hexagonal BaPtZn [P6̄m2, hexagonal] by DFT (r2SCAN) -> electron-phonon resistivity at 300 K 18.5 micro-ohm cm